[PBEsol] MgPdIn (F-43m): density = 6.55 g/cm³, density of states at the Fermi level = 0.46 per eV per atom
[r2SCAN+rVV10] TlMg2SbTe4 (R-3m): density = 5.97 g/cm³, energy above the lowest-energy combination of other phases = 67 meV atom⁻¹, cohesive energy per atom = 2.92 eV atom⁻¹
[r²SCAN] LiCa2ScC4 (Immm): density = 2.67 g/cm³, cohesive energy per atom = 5.21 eV atom⁻¹, density of states at the Fermi level = 0.379 per eV per atom
[r2SCAN+rVV10] AcSbTe3S (P4/nmm): density = 7.05 g/cm³, energy above the lowest-energy combination of other phases = 55 meV atom⁻¹, cohesive energy per atom = 3.88 eV atom⁻¹, density of states at the Fermi level = 0.26 per eV per atom
[r²SCAN] GaAlSb2 (P-4m2): density = 4.84 g/cm³, energy above the lowest-energy combination of other phases = 3 meV atom⁻¹, cohesive energy per atom = 3.12 eV atom⁻¹
[r²SCAN] Nd2Hf2O7 (Fd-3m): density = 8.28 g/cm³, energy above the lowest-energy combination of other phases = -65 meV atom⁻¹; vs experiment: density = 8.38 g/cm³
[r²SCAN] Sb5Te4 (P-3m1): density = 6.30 g/cm³, energy above the lowest-energy combination of other phases = 49 meV atom⁻¹, cohesive energy per atom = 2.47 eV atom⁻¹, density of states at the Fermi level = 0.32 per eV per atom
[r2SCAN+rVV10] CsMgInSb2 (I-4m2): density = 4.97 g/cm³, cohesive energy per atom = 2.74 eV atom⁻¹
[r2SCAN+rVV10] KAgMgTe2 (I-4m2): density = 4.68 g/cm³, energy above the lowest-energy combination of other phases = -11 meV atom⁻¹, cohesive energy per atom = 3.06 eV atom⁻¹
[PBEsol] CaCoB4 (Cmmm): density = 4.31 g/cm³, density of states at the Fermi level = 0.21 per eV per atom
[r2SCAN+rVV10] TlCuO (Cmcm): density = 8.75 g/cm³, cohesive energy per atom = 3.65 eV atom⁻¹
[r²SCAN] ErGa4 (Imma): density = 8.13 g/cm³, energy above the lowest-energy combination of other phases = 28 meV atom⁻¹, density of states at the Fermi level = 0.31 per eV per atom
[r²SCAN] Rh2FeIn (P4/mmm): density = 10.46 g/cm³, energy above the lowest-energy combination of other phases = 8 meV atom⁻¹, cohesive energy per atom = 4.85 eV atom⁻¹, density of states at the Fermi level = 0.28 per eV per atom
[r²SCAN] Tm2Ag4Zn3 (Fmmm): density = 9.89 g/cm³, energy above the lowest-energy combination of other phases = -29 meV atom⁻¹, density of states at the Fermi level = 0.48 per eV per atom
[r²SCAN] Tl2Sn (Cmcm): density = 9.87 g/cm³, energy above the lowest-energy combination of other phases = 89 meV atom⁻¹, cohesive energy per atom = 2.39 eV atom⁻¹, density of states at the Fermi level = 0.50 per eV per atom
[PBEsol] Y3Al2 (P4/mbm): density = 4.17 g/cm³, density of states at the Fermi level = 1.20 per eV per atom; vs experiment: Y3Al2 (phase not stated): density = 4.101 g/cm³ (X-ray density)
[r2SCAN+D4] HfS2 (R-3m): density = 5.76 g/cm³, energy above the lowest-energy combination of other phases = 5 meV atom⁻¹; vs experiment: HfS2 (P-3m1): density = 6.03 g/cm³
[r²SCAN] S-phase MgCuAl2: density = 3.62 g/cm³, energy above the lowest-energy combination of other phases = -31 meV atom⁻¹, density of states at the Fermi level = 0.27 per eV per atom
[r²SCAN] cubic CdO2 (Pa-3): density = 6.39 g/cm³, energy above the lowest-energy combination of other phases = 176 meV atom⁻¹, cohesive energy per atom = 2.90 eV atom⁻¹
[r²SCAN] MgHg2ZnS4 (P222_1): density = 5.48 g/cm³, energy above the lowest-energy combination of other phases = 39 meV atom⁻¹, cohesive energy per atom = 2.74 eV atom⁻¹
[r2SCAN+rVV10] Tl2MoO4 (C2): density = 7.25 g/cm³, energy above the lowest-energy combination of other phases = -75 meV atom⁻¹, cohesive energy per atom = 4.84 eV atom⁻¹
[r2SCAN+rVV10] Cs3SbS4 (R3m): density = 3.89 g/cm³, cohesive energy per atom = 3.28 eV atom⁻¹
[PBEsol] LaReH9 (P-6m2): density = 6.37 g/cm³, density of states at the Fermi level = 0.35 per eV per atom
[PBEsol] Pb3Zn4S4 (P3m1): density = 6.63 g/cm³, density of states at the Fermi level = 0.17 per eV per atom
[r2SCAN+rVV10] Zr2As3Se (P4mm): density = 6.96 g/cm³, energy above the lowest-energy combination of other phases = 33 meV atom⁻¹, cohesive energy per atom = 5.09 eV atom⁻¹, density of states at the Fermi level = 0.20 per eV per atom
[r²SCAN] Li2Ca2MgTl5 (P4/mbm): density = 7.74 g/cm³, energy above the lowest-energy combination of other phases = 53 meV atom⁻¹, cohesive energy per atom = 2.23 eV atom⁻¹, density of states at the Fermi level = 0.39 per eV per atom
[r2SCAN+rVV10] S3Br (P-1): density = 2.81 g/cm³, energy above the lowest-energy combination of other phases = 47 meV atom⁻¹, cohesive energy per atom = 2.66 eV atom⁻¹
[r²SCAN] K2Bi7 (P-3m1): density = 7.78 g/cm³, energy above the lowest-energy combination of other phases = 62 meV atom⁻¹, cohesive energy per atom = 2.14 eV atom⁻¹, density of states at the Fermi level = 0.41 per eV per atom
[r²SCAN] BaAg4Sb2 (R-3m): density = 7.76 g/cm³, energy above the lowest-energy combination of other phases = 18 meV atom⁻¹, cohesive energy per atom = 3.05 eV atom⁻¹, density of states at the Fermi level = 0.12 per eV per atom
[r2SCAN+rVV10] SnP2Se6 (Fdd2): density = 4.21 g/cm³, energy above the lowest-energy combination of other phases = 36 meV atom⁻¹, cohesive energy per atom = 3.17 eV atom⁻¹
[r2SCAN+rVV10] YAcNb2O8 (I-4): density = 6.39 g/cm³, cohesive energy per atom = 7.17 eV atom⁻¹
[r2SCAN+rVV10] IrBeB (P4/nmm): density = 12.30 g/cm³, cohesive energy per atom = 6.35 eV atom⁻¹, density of states at the Fermi level = 0.019 per eV per atom